Within HSE06 hybrid DFT, Y in place of Pt at the interface of PtSi(110) on Si(111) (1.3×10¹⁴ per cm²) (remark: another sort of site lies lower; a lone dopant may differ; an idealized interface; the same calculation in r2SCAN failed its lab check) is found to have an E_seg (relative to bulk PtSi) of -1.87 eV and a change in the conduction-band Schottky barrier with dopant segregation (doped − undoped) of -0.16 eV.
Within r2SCAN meta-GGA, gallium substituted for germanium or silicon at the interface of Ge grown on Si(110) (1.59×10¹⁴ per cm²) is found to have a solute segregation energy ΔE_seg referenced to a bulk-like site in Si of -0.47 eV, a solute segregation energy ΔE_seg referenced to a bulk-like site in Ge of 0.07 eV and a transfer energy from bulk Si to bulk Ge of -0.54 eV.
Within r2SCAN meta-GGA, interfacial Te occupying the As site at the Au(001)/GaAs(001) contact (1.56×10¹⁴ per cm²) (remark: the reference site may not be converged; a lone dopant may differ; an idealized interface; this method failed its lab check on Si and Ge) is found to have an E_seg (relative to bulk GaAs) of -1.05 eV.
Within r2SCAN meta-GGA, Al in place of Si at the interface of NiSi(001) on Si(001) (0.56×10¹⁴ per cm²) (remark: the contact is strongly strained; an idealized interface; this method failed its lab check) is found to have a solute segregation energy ΔE_seg referenced to a bulk-like site in Si of -1.49 eV and an E_seg (relative to bulk NiSi) of -0.11 eV.
Si→P substitution at the NiSi2(110)/Si(110) junction interface (1.59×10¹⁴ per cm²) was studied in r2SCAN meta-GGA (remark: a nearly equal site gives another shift; an idealized interface; this method failed its lab check), where its solute segregation energy ΔE_seg referenced to a bulk-like site in Si equals -0.52 eV, its E_seg (relative to bulk NiSi2) equals -0.81 eV, its relative solute energy in bulk NiSi2 (solute in bulk Si taken as zero) equals 0.29 eV and its change in the conduction-band Schottky barrier with dopant segregation (doped − undoped) equals -0.27 eV.
P substituting for Ge at the interface between GeO2 and the Ge(111) substrate (1.79×10¹⁴ per cm²) was studied in HSE06 hybrid DFT (remark: an idealized interface; this method failed its lab check), where its solute segregation energy ΔE_seg referenced to a bulk-like site in Ge equals -1.23 eV.
Within HSE06 hybrid DFT, PtSi(110)/Si(111) interface with Te substituted for Si (1.3×10¹⁴ per cm²) (remark: an idealized interface; the same calculation in r2SCAN failed its lab check) is found to have a solute segregation energy ΔE_seg referenced to a bulk-like site in Si of -2.18 eV, an E_seg (relative to bulk PtSi) of -2.40 eV, a relative solute energy in bulk PtSi (solute in bulk Si taken as zero) of 0.22 eV and a change in the conduction-band Schottky barrier with dopant segregation (doped − undoped) of -0.06 eV.
substitutional O on the As site at the As-terminated Al(001)/GaAs(001) interface (1.56×10¹⁴ per cm²) was studied in HSE06 hybrid DFT (remark: a nearly equal site gives another shift; an idealized interface; the same calculation in r2SCAN failed its lab check on Si and Ge), where its E_seg (relative to bulk GaAs) equals -1.34 eV and its change in the conduction-band Schottky barrier with dopant segregation (doped − undoped) equals -0.29 eV.
Within r2SCAN meta-GGA, MoSi2(110)/Si(111) interface with Bi substituted for Si (1.95×10¹⁴ per cm²) (remark: the contact is strongly strained; a lone dopant may differ; an idealized interface; this method failed its lab check) is found to have a solute segregation energy ΔE_seg referenced to a bulk-like site in Si of -1.05 eV, an E_seg (relative to bulk MoSi2) of -3.95 eV and a relative solute energy in bulk MoSi2 (solute in bulk Si taken as zero) of 2.90 eV.
the Ge/Si0.25Ge0.75(001) heterojunction with an interfacial Ge or Si atom replaced by Te (0.79×10¹⁴ per cm²) was studied in r2SCAN meta-GGA (remark: the alloy is an ordered stand-in), where its E_seg (relative to bulk Si0.25Ge0.75) equals 0.05 eV and its solute segregation energy ΔE_seg referenced to a bulk-like site in Ge equals 0.00 eV.
Within HSE06 hybrid DFT, Cl interstitial at the rough Si(001)/SiO2 interface (1.69×10¹⁴ per cm²) (remark: another sort of site lies lower; a lone dopant may differ; an idealized interface; this method failed its lab check) is found to have a solute segregation energy ΔE_seg referenced to a bulk-like site in Si of -2.41 eV and an electron potential energy step due to the dopant, SiO2 side minus Si side of -0.35 eV.
Within r2SCAN meta-GGA, Y_Ti at the C49-TiSi2(010)/Si(001) interface (1.69×10¹⁴ per cm²) (remark: the contact is strongly strained; a lone dopant may differ; an idealized interface; this method failed its lab check) is found to have a segregation energy from bulk C49-TiSi2 of -1.63 eV.